DFT results

Task: estimate the r2SCAN+rVV10 result for FrHgCmSe3 (Cmcm).
Answer: absolute local spin moment on curium including SOC 6.59 μ_B

Q: What does r²SCAN give for Ni2Ir (C2/m)?
A: The absolute local spin moment on Ir including SOC is 0.54 μ_B and the total spin magnetic moment with spin-orbit coupling is 1.92 μB per formula unit.

Q: What does r2SCAN+U give for F<sub>6</sub>FeHf (P-1, triclinic)?
A: The absolute local spin moment on Fe including SOC is 3.49 μ_B.

Task: estimate the r²SCAN result for Ca2CoIr3Ge4 (P-4m2).
Answer: absolute local spin moment on Co including SOC 0.71 μ_B